DFT results

* ordered Sc₀.₅Al₀.₅N [R3m], V_Sc⁰ defect (site 1 of 2), 32 atoms per supercell: r2SCAN average displacement of first-nearest-neighbor atoms away from the defect site 0.199 angstrom, largest displacement of a host atom 0.233 angstrom
* ordered In₀.₈Al₀.₂P₀.₆As₀.₄ [Cm], Ge_As defect, 1/6 substitution: PBEsol (remark: doubtful) substitution energy 1.36 eV
* BaCu₂O₂ [I4₁/amd], Au_Cu defect, 1/12 substitution: AM05 (remark: doubtful: it includes the strain energy of another functional's geometry) substitution energy 0.43 eV
* Cs5AgBr4 [I4/mmm], (110) surface, 3.6 Å film: HSE06 theoretical electronic band gap 2.54 eV
* Sc₂Co₃RhSn₂ [Fmmm]: HSE06 V/N 15.9 A^3/atom
* Au₂Cu₁₃ [P1̄], Ag_Au defect, 1/4 substitution: r2SCAN lattice parameter a 5.763 angstrom, b 5.820 angstrom, unit-cell edge length c 6.367 angstrom, mean distance between the dopant and its 12 nearest neighbours 2.638 angstrom, ΔV_atom/V_atom -0.184 %
* NiCu₅ [Amm2]: r2SCAN N(E) within ~0.2 eV of E_F 0.433 states/eV per atom
* (101̄0) Y₂Fe₃Al surface [P6₃/mmc], 4.5 Å thick film: vdW-DF2 N(E) within ~0.2 eV of E_F 1.019 states/eV per atom, electron spin polarization in an energy window around E_F -46.65 %, maximum spin magnetic moment on a single atom 2.281 Bohr magnetons
* (100) CaScPt₂Al surface [I4̄m2], 10.4 Å thick film: rev-vdW-DF2 workfunction 3.50 eV
* Mg2CdSe3 [Cc], (010) surface, 12.7 Å film: PET-OMAD-S+D3(BJ) (machine-learned potential) specific surface energy 0.63 J/m2
* ordered HfS₀.₆SeTe₀.₄ [P3m1]: rVV10 N(E) within ~0.4 eV of E_F 0.249 states/eV per atom
* rocksaline MgMoN₂: HSE06 theoretical largest E_g near the Fermi energy 1.242 eV, theoretical E_LUMO − E_HOMO 1.242 eV
* Sc₆ZnBi₂ [P6̄2m]: r2SCAN V/N 23.5 A^3/atom
* (110) Zr₃GaN surface [Cmcm], 12.9 Å thick film: r2SCAN average nearest-neighbor distance 2.330 angstrom, z_max − z_min of the slab's atomic positions 11.76 angstrom, minimum nearest-neighbour distance 2.067 angstrom
* Pt₇AlGe₂ [I4/mmm]: HSE06 (remark: doubtful: it includes the strain energy of another functional's geometry) E_f -0.66 eV per atom
* ordered Hg₀.₄Zn₀.₆Se [Cm], V_Se⁰ defect (site 2 of 5), 30 atoms per supercell: r²SCANh theoretical largest E_g near the Fermi energy 1.105 eV, theoretical E_LUMO − E_HOMO 1.105 eV
* Mg2Zn3S4Se [Cm], (010) surface, 7.8 Å film: HSE06 average nearest-neighbor distance 2.328 angstrom, z_max − z_min of the slab's atomic positions 6.563 angstrom, minimum nearest-neighbour distance 2.261 angstrom
* GeSb₂Te₄ [R3m], Mo_Ge defect, 1/4 substitution: r2SCAN (remark: doubtful: the moment doesn't fit the electron count, so bands are partly filled on this k-mesh) total spin magnetic moment of the cell 3.519 Bohr magnetons, maximum spin magnetic moment on a single atom 2.377 Bohr magnetons
* TaW₃Se₅Te₃ [P3m1], V_Te⁰ defect (site 1 of 3), 48-atom simulation cell, with respect to the elemental phases: rVV10 formation energy E_f 2.26 eV
* Ta4CrMo5C4N6 [P3m1], far pair: PBEsol+DMFT largest long-lived d-shell local moment in the paramagnetic state 0.303 Bohr magnetons, largest instantaneous d-shell moment m_inst 1.964 Bohr magnetons
* Mg₂GeO₄ [Fddd], V_Mg⁰ defect, 28 atoms per supercell: r2SCAN average displacement of first-nearest-neighbor atoms away from the defect site 0.244 angstrom, largest displacement of a host atom 0.489 angstrom
* (001) Ir₂NiGe₄ surface [C2/m], 11.1 Å thick film: HSE06 N(E) within ~0.2 eV of E_F 0.353 states/eV per atom
* SrTl₂AsP [P1]: r2SCAN mean separation ⟨d⟩ between phosphorus and its 3 closest neighbors 2.721 angstrom
* Li₃PSO₃ [Cm]: PBEsol ω_max(Γ) of the simulation cell 987.3 1/cm
* (110) MnRh₂Al₃ surface [P4/mmm], 8.3 Å thick film: PBEsol workfunction 4.87 eV
* C11b Cr₂Al, Mo_Cr defect, 10% Mo-doped: r2SCAN N(E) within ~0.4 eV of E_F 0.706 states/eV per atom
* ScPtZn [P6̄2m]: WC N(E) within ~0.4 eV of E_F 0.687 states/eV per atom
* Rb2N3I [P4/mbm], Te substituting for I, 1 in 8: HSE06 (remark: doubtful) maximum spin magnetic moment on a single atom 0.788 Bohr magnetons
* MgPt₂Al [I4/mmm]: r2SCAN N(E) within ~0.2 eV of E_F 0.234 states/eV per atom, mean Fermi velocity ⟨v_F⟩ 10.17 10⁵ m/s
* Fe₄RhNi₃ [Pmma], V_Ni⁰ defect (site 2 of 3), 32-atom simulation cell, with respect to the elemental phases: PBEsol formation energy E_f 2.22 eV
* In₅GaP₄Sb₂ [Cm], Sbᵢ⁰ defect, 36-atom simulation cell, with respect to the elemental phases: PBEsol formation energy E_f 2.11 eV
* ordered SnS₀.₇₅SeTe₀.₂₅ [Pm], V_S⁰ defect (site 3 of 3), 24-atom simulation cell, with respect to the elemental phases: HSE06+D3(BJ) (remark: doubtful: it includes the strain energy of another functional's geometry) formation energy E_f 1.94 eV